First-principles data

| compound | case | functional | remark | minimum energy thermochemically required for the reaction at 0 K [eV] |
|---|---|---|---|---|
| the gas-phase dissociative ionization e⁻ + MoCl2(CO)3 → MoCl2(CO)2⁺ + CO + 2 e⁻ | - | PBE0-D3(BJ)//ωB97X-D3(BJ) | not checked against measurements; a ground state's spin is unsure | 9.47 |
| NH2⁻ production from N2H4 by gas-phase dissociative attachment (neutral fragment NH2) | parent molecule: hydrazine | r2SCAN-D4//ωB97X-D3(BJ) | not checked against measurements | 1.91 |
| non-resonant production of the Hf⁺/S⁻ ion pair by electron impact on gaseous HfS | - | r2SCAN-D4//ωB97X-D3(BJ) | not checked against measurements; includes a large, rough spin-orbit shift; an atom's spin-orbit lowering may be too small | 10.27 |
| gas-phase dissociative electron attachment e⁻ + Mo(MeCp)(CO)(NO) → Mo(MeCp)(NO)⁻ + CO | - | ωB97M-V//ωB97X-D3(BJ) | not checked against measurements; far from the other functionals; the double hybrid and the other functionals disagree | 0.67 |
| dissociative electron attachment to gas-phase Ni(O2CH)2 producing Ni(O2CH)⁻ and O2CH | - | ωB97M-V//ωB97X-D3(BJ) | not checked against measurements; a ground state's spin is unsure | 3.39 |
| dissociative electron ionisation of isolated BCl2(O2CH) (products: BCl2, rearranged O2CH⁺, 2 e⁻) | - | ωB97M-V//ωB97X-D3(BJ) | not checked against measurements | 13.15 |
| gas-phase dissociative electron attachment e⁻ + SiH(NEt2)2 → Si(NEt2)2 + H⁻ | - | ωB97M-V//ωB97X-D3(BJ) | not checked against measurements | 1.02 |
| gas-phase dissociative ionization e⁻ + PdCp(OH) → Pd(OH) + Cp⁺ + 2 e⁻ | - | B2GP-PLYP-D3(BJ)//ωB97X-D3(BJ) | not checked against measurements; a ground state's spin is unsure | 10.57 |
| gas-phase ion-pair formation e⁻ + Ti(OMe) → Ti⁺ + OCH3⁻ + e⁻ | - | B2GP-PLYP-D3(BJ)//ωB97X-D3(BJ) | not checked against measurements; a ground state's spin is unsure | 9.16 |
| gas-phase negative ion formation via e⁻ + C3H6 → CH3CCH2⁻ + H | parent molecule: propene | PBE0-D3(BJ)//ωB97X-D3(BJ) | not checked against measurements | 3.93 |
| the gas-phase dissociative ionization e⁻ + GaOBr → GaBr + O⁺ + 2 e⁻ | - | PBE0-D3(BJ)//ωB97X-D3(BJ) | not checked against measurements | 16.81 |
| gas-phase dissociative ionization e⁻ + AlH3(SMe2) → AlH3⁺ + Me2S + 2 e⁻ | - | ωB97M-V//ωB97X-D3(BJ) | not checked against measurements | 11.24 |
| dissociative electron attachment to gas-phase SiCl3(OH) producing SiCl3⁻ and OH | - | PBE0-D3(BJ)//ωB97X-D3(BJ) | not checked against measurements | 2.48 |
| the gas-phase dissociative ionization e⁻ + SiCl2I → SiCl2⁺ + I + 2 e⁻ | - | B2GP-PLYP-D3(BJ)//ωB97X-D3(BJ) | not checked against measurements | 10.95 |
| the gas-phase dissociative electron attachment e⁻ + Si(NHSiMe3) → Si⁻ + NHSiMe3 | - | CCSD(T)//ωB97X-D3(BJ) | not checked against measurements | 3.19 |
| electron-induced loss of a singly charged hydrogen cation from gas-phase LaH3 leaving neutral LaH2 and 2 free electrons | - | ωB97M-V//ωB97X-D3(BJ) | not checked against measurements | 16.45 |